Q: What does CCSD(T)//ωB97X-D3(BJ) give for the gas-phase ligand exchange TaH3I2 + SiH4 → TaH4I + SiH3I (remark: not checked against measurements; the saddle lies below the separated products; its basis overbinds saddles with such heavy atoms, so the barrier is probably too low)?
A: The enthalpic barrier at 298 K from infinitely separated reactants along the singlet reaction path is 50.0 kJ/mol.

Q: What does r2SCAN-D4//ωB97X-D3(BJ) give for the reaction of BBrF2 with HF to form BF3 and HBr in the gas phase (remark: the same calculation in ωB97M-V missed its lab check on activation energies)?
A: The enthalpic barrier at 298 K from infinitely separated reactants along the singlet reaction path is 17.9 kJ/mol.

Q: What does PW6B95-D3(BJ)//ωB97X-D3(BJ) give for the gas-phase ligand exchange Sn(CH3)4 + SiH3N(CH3)2 → Sn(N(CH3)2)(CH3)3 + SiH3CH3 (remark: not checked against measurements)?
A: The enthalpic barrier at 298 K from infinitely separated reactants along the singlet reaction path is 158.2 kJ/mol.

Task: estimate the r2SCAN-D4//ωB97X-D3(BJ) result for the gas-phase ligand exchange Cu(dmap)2 + Al(CH3)2Cl → Cu(dmap)Cl + Al(dmap)(CH3)2 (dmap: 1-dimethylamino-2-propoxide) (remark: not checked against measurements; the saddle lies below the separated products).
Answer: enthalpic barrier at 298 K from infinitely separated reactants along the doublet reaction path -93.2 kJ/mol

Q: What does PBE0-D3(BJ)//ωB97X-D3(BJ) give for the bimolecular oxidative-addition reaction between PtCl2(CO)2(g) and Cl2(g) producing PtCl4(CO)2(g) (remark: the same calculation in ωB97M-V missed its lab check on activation energies; spin-contaminated)?
A: The enthalpic barrier at 298 K from infinitely separated reactants along the singlet reaction path is 198.1 kJ/mol.

Task: estimate the PW6B95-D3(BJ)//ωB97X-D3(BJ) result for the bimolecular oxidative-addition reaction between Ru(CH2CHCHCH2)(CO)2(g) and CH3CH2I(g) producing Ru(CH2CHCHCH2)(C2H5)I(CO)2(g) (remark: the same calculation in ωB97M-V missed its lab check on activation energies; backside and radical paths weren't searched).
Answer: enthalpic barrier at 298 K from infinitely separated reactants along the singlet reaction path 50.5 kJ/mol

Q: What does r2SCAN-D4//ωB97X-D3(BJ) give for the gas-phase ligand exchange WOF4 + SiH(CH3)3 → WH(O)F3 + SiF(CH3)3 (remark: not checked against measurements)?
A: The enthalpic barrier at 298 K from infinitely separated reactants along the singlet reaction path is 55.5 kJ/mol.

Task: estimate the PW6B95-D3(BJ)//ωB97X-D3(BJ) result for the reaction of SiCl(CH3)(NH2)2 with NH3 to form SiCl(NH2)3 and CH4 in the gas phase (remark: the same calculation in ωB97M-V missed its lab check on activation energies).
Answer: enthalpic barrier at 298 K from infinitely separated reactants along the singlet reaction path 153.5 kJ/mol

Q: What does PBE0-D3(BJ)//ωB97X-D3(BJ) give for the gas-phase silylation Ni(Me-amd)2 + SiH4 → Ni(Me-amd)(SiH3) + HMe-amd (HMe-amd: N,N'-dimethylacetamidine, Me-amd: N,N'-dimethylacetamidinate) (remark: not checked against measurements; the saddle lies below the separated products; part of the path wasn't followed, so the barrier may be higher)?
A: The enthalpic barrier at 298 K from infinitely separated reactants along the singlet reaction path is 53.0 kJ/mol.

Q: What does CCSD(T)//ωB97X-D3(BJ) give for the gas-phase oxidative addition RhCp(CO) + HF → RhHCpF(CO) (remark: the same calculation in ωB97M-V missed its lab check on activation energies; its basis overbinds saddles with such heavy atoms, so the barrier is probably too low)?
A: The enthalpic barrier at 298 K from infinitely separated reactants along the singlet reaction path is 9.6 kJ/mol.

Task: estimate the PW6B95-D3(BJ)//ωB97X-D3(BJ) result for the gas-phase addition RuOF4 + HF → Ru(OH)F5 (remark: not checked against measurements; spin-contaminated).
Answer: H(TS) − H(separated reactants) at 298 K on the triplet (S = 1) surface 122.8 kJ/mol

Task: estimate the ωB97M-V//ωB97X-D3(BJ) result for the Cu + GeH3Cl product channel of the gas-phase CuCl + GeH3 reaction (remark: this method missed its lab check on activation energies).
Answer: enthalpic barrier at 298 K from infinitely separated reactants along the doublet reaction path -28.3 kJ/mol

Task: estimate the PW6B95-D3(BJ)//ωB97X-D3(BJ) result for the gas-phase oxidative addition Rh(hfac)(CO)2 + NH3 → RhH(hfac)(NH2)(CO)2 (hfac: hexafluoroacetylacetonate) (remark: the same calculation in ωB97M-V missed its lab check on activation energies).
Answer: enthalpic barrier at 298 K from infinitely separated reactants along the singlet reaction path 172.3 kJ/mol

Task: estimate the r2SCAN-D4//ωB97X-D3(BJ) result for the gas-phase silylation reaction MoF5 + SiH2Cl2 → Mo(SiHCl2)F4 + HF (remark: not checked against measurements).
Answer: enthalpic barrier at 298 K from infinitely separated reactants along the doublet reaction path 126.9 kJ/mol

Q: What does CCSD(T)//ωB97X-D3(BJ) give for the reaction of InH2(CH3) with H2 to form InH3 and CH4 in the gas phase (remark: the same calculation in ωB97M-V missed its lab check on activation energies; its basis overbinds saddles with such heavy atoms, so the barrier is probably too low)?
A: The enthalpic barrier at 298 K from infinitely separated reactants along the singlet reaction path is 144.7 kJ/mol.

Task: estimate the r2SCAN-D4//ωB97X-D3(BJ) result for the gas-phase protolysis Ti(N(CH3)2)3Cp + CH3OH → Ti(N(CH3)2)3(CH3O) + CpH (remark: the same calculation in ωB97M-V missed its lab check on activation energies; part of the path wasn't followed, so the barrier may be higher).
Answer: enthalpic barrier at 298 K from infinitely separated reactants along the singlet reaction path 39.3 kJ/mol

Q: What does PBE0-D3(BJ)//ωB97X-D3(BJ) give for the gas-phase silylation reaction InF3 + SiH2Cl2 → In(SiHCl2)F2 + HF (remark: not checked against measurements)?
A: The enthalpic barrier at 298 K from infinitely separated reactants along the singlet reaction path is 71.3 kJ/mol.

Task: estimate the PBE0-D3(BJ)//ωB97X-D3(BJ) result for the gas-phase protolysis RuF5 + HCl → RuClF4 + HF (remark: the same calculation in ωB97M-V missed its lab check on activation energies).
Answer: ΔH_act at 298 K (quartet PES, separated reactants as zero) -59.9 kJ/mol

Task: estimate the PBE0-D3(BJ)//ωB97X-D3(BJ) result for the gas-phase abstraction pathway from Hf(CH3O)4 + O to Hf(CH3O)3(HCHO) + OH (remark: the same calculation in ωB97M-V missed its lab check on activation energies).
Answer: H(TS) − H(separated reactants) at 298 K on the triplet (S = 1) surface -28.2 kJ/mol

Q: What does CCSD(T)//ωB97X-D3(BJ) give for the gas-phase ligand exchange NbH2F3 + SiH4 → NbH3F2 + SiH3F (remark: not checked against measurements; its basis overbinds saddles with such heavy atoms, so the barrier is probably too low)?
A: The enthalpic barrier at 298 K from infinitely separated reactants along the singlet reaction path is 32.0 kJ/mol.

Task: estimate the r2SCAN-D4//ωB97X-D3(BJ) result for the gas-phase silylation reaction Ti(CH3)Cl3 + SiH2Cl2 → Ti(SiHCl2)(CH3)Cl2 + HCl (remark: not checked against measurements; the saddle lies below the separated products).
Answer: enthalpic barrier at 298 K from infinitely separated reactants along the singlet reaction path 177.5 kJ/mol

Task: estimate the ωB97M-V//ωB97X-D3(BJ) result for the gas-phase protolysis MoHCl4 + H2 → MoH2Cl3 + HCl (remark: this method missed its lab check on activation energies; a lower saddle may exist).
Answer: enthalpic barrier at 298 K from infinitely separated reactants along the doublet reaction path 93.5 kJ/mol

Q: What does PW6B95-D3(BJ)//ωB97X-D3(BJ) give for the gas-phase abstraction Cu(P(CH3)3)Cp + H → Cu(P(CH2)(CH3)2)Cp + H2 (remark: the same calculation in ωB97M-V missed its lab check on activation energies)?
A: The enthalpic barrier at 298 K from infinitely separated reactants along the doublet reaction path is 24.2 kJ/mol.

Task: estimate the ωB97M-V//ωB97X-D3(BJ) result for the metathesis reaction SnCl2 + SiH2Cl2 → SnHCl + SiHCl3 in the gas phase (remark: not checked against measurements).
Answer: enthalpic barrier at 298 K from infinitely separated reactants along the singlet reaction path 63.1 kJ/mol

Q: What does PBE0-D3(BJ)//ωB97X-D3(BJ) give for the gas-phase protolysis Nb((CH3)3CN)(N(CH3)2)3 + (CH3)2NNH2 → Nb(CH3N(CH3)NH)((CH3)3CN)(N(CH3)2)2 + HN(CH3)2 (remark: the same calculation in ωB97M-V missed its lab check on activation energies)?
A: The enthalpic barrier at 298 K from infinitely separated reactants along the singlet reaction path is 14.5 kJ/mol.

Q: What does r2SCAN-D4//ωB97X-D3(BJ) give for the gas-phase abstraction from the aluminum complex Al(N(CH3)2)3 by H, yielding Al(CH3NCH2)(N(CH3)2)2 and H2 (remark: the same calculation in ωB97M-V missed its lab check on activation energies)?
A: The enthalpic barrier at 298 K from infinitely separated reactants along the doublet reaction path is -20.2 kJ/mol.

Q: What does CCSD(T)//ωB97X-D3(BJ) give for the metathesis reaction WH2Cl4 + SiH4 → WH3Cl3 + SiH3Cl in the gas phase (remark: not checked against measurements; a lower saddle may exist; its basis overbinds saddles with such heavy atoms, so the barrier is probably too low)?
A: The enthalpic barrier at 298 K from infinitely separated reactants along the singlet reaction path is 28.6 kJ/mol.

Task: estimate the CCSD(T)//ωB97X-D3(BJ) result for the reaction of SiCl(CH3)3 with CH3SH to form Si(CH3)3(SCH3) and HCl in the gas phase (remark: the same calculation in ωB97M-V missed its lab check on activation energies).
Answer: enthalpic barrier at 298 K from infinitely separated reactants along the singlet reaction path 142.9 kJ/mol

Task: estimate the PW6B95-D3(BJ)//ωB97X-D3(BJ) result for the gas-phase ligand exchange SiH(CH3)3 + Si(CH3)3(N(CH3)2) → SiH(CH3)2(N(CH3)2) + Si(CH3)4 (remark: not checked against measurements).
Answer: enthalpic barrier at 298 K from infinitely separated reactants along the singlet reaction path 217.9 kJ/mol

Task: estimate the PW6B95-D3(BJ)//ωB97X-D3(BJ) result for the gas-phase ligand exchange SiCl3CH2CH3 + Zn(C2H5)2 → SiCl2(CH2CH3)2 + Zn(C2H5)Cl (remark: not checked against measurements).
Answer: enthalpic barrier at 298 K from infinitely separated reactants along the singlet reaction path 79.9 kJ/mol

Q: What does r2SCAN-D4//ωB97X-D3(BJ) give for the gas-phase abstraction Ru(acac)3 + H → Ru(CH3C(O)CHC(CH2)O)(acac)2 + H2 (acac: acetylacetonate) (remark: the same calculation in ωB97M-V missed its lab check on activation energies)?
A: The H(TS) − H(separated reactants) at 298 K on the triplet (S = 1) surface is -8.7 kJ/mol.

Q: What does ωB97M-V//ωB97X-D3(BJ) give for the homogeneous gas-phase step Hf(N(CH3)2)4 + CH3 ⟶ CH4 + Hf(CH3NCH2)(N(CH3)2)3 (remark: this method missed its lab check on activation energies)?
A: The enthalpic barrier at 298 K from infinitely separated reactants along the doublet reaction path is 32.9 kJ/mol.